Calculations on the exchange reaction YCl<sub>3</sub>(g) + Al(C<sub>2</sub>H<sub>5</sub>)<sub>3</sub>(g) → Y(C<sub>2</sub>H<sub>5</sub>)Cl<sub>2</sub>(g) + Al(C<sub>2</sub>H<sub>5</sub>)<sub>2</sub>Cl(g) with ωB97M-V//ωB97X-D3(BJ) (remark: not checked against measurements) yield a Δ<sub>r</sub>H(298 K) of 48.4 kJ mol⁻¹, a ΔG<sub>r</sub> at 1 bar and 100 °C of 42.9 kJ mol⁻¹, a ΔG<sub>r</sub> at 1 bar and 200 °C of 41.1 kJ mol⁻¹, a ΔG<sub>r</sub> at 1 bar and 300 °C of 39.3 kJ mol⁻¹ and a ΔG<sub>r</sub> at 1 bar and 400 °C of 37.3 kJ mol⁻¹.

Calculations on the C<sub>O</sub>–V<sub>O</sub> pair in α-Al<sub>2</sub>O<sub>3</sub> (net spin 1 μB at charge -1 and 0 μB at charge -2, in a metastable form at charge -2) with HISS (remark: such values missed their lab check) yield a photoluminescence linewidth at 0 K for recombination of a conduction-band electron with the defect in charge state -1 of 0.71 eV and an emission linewidth at 0 K for hole capture by the -2 charge state of 0.58 eV.

Calculations on the removal of one surface atom as H2O(g) on initially bare rutile GeO2(110), after adsorbing 1.9 HCl per nm² (1.07 nm² cell) with r²SCAN+rVV10 (remark: not checked against measurements; an upper bound; sensitive to the slab's thickness) yield a ΔE<sub>removal</sub> at the most favorable site found, with any ligands drawn from the surface of 4.41 eV.

Calculations on the reaction Mo(CH<sub>3</sub>NCH<sub>2</sub>)* → Mo* + CH<sub>3</sub>NCH<sub>2</sub>* on Si-terminated Mo<sub>3</sub>Si(110) precovered with 17.7 Si per nm² (1.35 nm² cell) with rev-vdW-DF2 (remark: this method missed its lab check on clean surfaces' barriers; the barrier may be too high, as the path starts above the reactants' lowest state; the search may have missed a lower arrangement of the layer; only an estimate, as no saddle converged) yield a transition-state energy relative to that on the clean surface, both referenced to the gas phase of -0.14 eV.